DFT results

r2SCAN on HSE06 geometries run on bixbyite In₂O₃ in Ia-3, Mg(In)-V(O) complex, charge +2, spin 1/2, on the In site with 6 O at a mean 2.19 Å, about C1 symmetry, nucleus: Mg with 5 O at 1.99 to 2.10 Å, part of the defect, 2.03 Å from the atom with the most spin finished: ²⁵Mg quadrupolar coupling constant C_Q = 11.9 MHz, net spin within the atom's Voronoi cell = -0.008 electrons
r2SCAN+rVV10 run on tetragonal (P42/nmc) Hf0.5Zr0.5O2 with Se on 3.12% of the anion sites, fully relaxed, single Hf₁₆Zr₁₆O₆₂Se₂ SQS (remark: the tetragonal cell is distorted, and is tetragonal only on average) finished: mean BEC of Hf = 5.23 e, mean BEC of Zr = 5.36 e, mean BEC of O = -2.68 e, mean BEC of Se = -1.67 e
ωB97M-V//ωB97X-D3(BJ) run on dissociative electron capture by NiBr yielding Ni⁻ + Br in the gas phase (remark: not checked against measurements; includes a large, rough spin-orbit shift) finished: thermochemical reaction threshold ΔE(0 K) = 2.39 eV
B2GP-PLYP-D3(BJ)//ωB97X-D3(BJ) run on gaseous Ni(NH3), name: amminenickel (remark: not checked against measurements; a ground state's spin is unsure; not a one-electron transition, so may not be a spectrum's first strong band) finished: VIE = 5.70 eV, VEA = 0.31 eV
ωB97M-V//r2SCAN+rVV10 run on amorphous SiO₂ with 4.1 OH/nm², reaction [C5H13O2Si]* + Mo(cht)(CO)3 → [C5H13O2Si]Mo(cht)(CO)2* + CO (Mo(cht)(CO)3 = tricarbonyl(cycloheptatriene)molybdenum) at a full inhibitor layer of trimethoxy(propyl)silane (bound by Si(nPr)(OMe)3 + H* → SiC5H13O2* + CH4O; 2.8 per nm²), slab cell with a surface area of 1.45 nm² (remark: not checked against measurements; one patch of a glass that a learned potential made; the slab has a lower form) finished: reaction energy from the separated reactants to the adsorbed products = 0.70 eV, ΔE_r for non-interacting reactants going to non-interacting products = 0.89 eV
ωB97X-D3(BJ) run on an intermediate of the gas-phase ligand exchange Cu(iPr-amd) + AlH(CH3)2 → CuH + Al(iPr-amd)(CH3)2, singlet, with both the old and the new bonds; iPr-amd: N,N'-diisopropylacetamidinate finished: Cu–N separation for the bond that undergoes scission in the reaction = 1.91 Å, Cu-N MBO (bond broken on reaction) = 0.56, Al–H separation for the bond that undergoes scission in the reaction = 1.91 Å, Al-H MBO (bond broken on reaction) = 0.32, Cu–H separation for the bond created by the reaction = 1.55 Å, MBO of the Cu–H bond that forms in the reaction = 0.62
optB86b-vdW run on 180°-twisted ZrSe₂ bilayer with AbC CbA stacking, -4% in-plane biaxial strain, sites labeled bottom to top, uppercase for anions and lowercase for cations (remark: not checked against measurements; rough, as the gap is nearly or fully closed; sensitive to the choice of valence shells) finished: relative energy ΔE (reference: AbC AcB stacking) = 65.72 meV per unit cell, interlayer distance between facing atomic planes = 3.523 Å
r2SCAN-D4//ωB97X-D3(BJ) run on gas-phase dissociative electron attachment e⁻ + InMe3(SMe2) → InMe3⁻ + Me2S (remark: not checked against measurements) finished: thermochemical reaction threshold ΔE(0 K) = 0.24 eV
RPBE//rev-vdW-DF2 run on formation of CH₃N* and an adsorbed hydrogen atom from CH₃NH* on silicon-terminated C49-type TiSi₂(021) (Miller indices for a < c < b) (remark: not checked against measurements) finished: Δ_rE for separately adsorbed species = 0.22 eV
PBEsol ΔSCF on r2SCAN+rVV10 geometries run on amorphous Al₂O₃ with 7.2 OH groups/nm², surface O atom (bonded to 3 Al; accepting an H bond from O; 2.9 Å below the adsorbate-free surface's top heavy atom) beside intact adsorbed SiCl2, surface coverage 0.90 nm⁻² (remark: its lab check passed, but had no case like this; one small patch, and a learned potential made the glass; the surface is metastable, as it has a lower form; at best metastable, as a reacted form is lower; a bond of the surface opens) finished: O 1s binding energy (referenced to the vacuum level of the adsorbate-free surface, calibrated to one measured line) = 535.99 eV, O 1s binding energy shift relative to the substrate peak = -0.05 eV
PBEsol ΔSCF on r2SCAN+rVV10 geometries run on pristine Ru(0001), Ru atom (in C14H16Ru; bonded to 10 C, and to Ru of the surface) of reacted Ru(EtCp)2 (split into C14H16Ru (on Ru) and 2 × H (on Ru)), surface coverage 0.99 nm⁻² (remark: not checked against measurements; other products may be lower; less sure for a transition metal in a compound) finished: core-level Ru 3d5/2 binding-energy shift (relative to Ru bonded to 10 C in gaseous Ru(EtCp)2, after adding the adsorbate-free surface's work function) = 0.06 eV
PBE0-D3(BJ)//ωB97X-D3(BJ) run on gas-phase ion-pair formation e⁻ + SiH2=NH → SiH2⁺ + NH⁻ + e⁻, parent molecule: silanimine (remark: not checked against measurements) finished: thermochemical reaction threshold ΔE(0 K) = 13.29 eV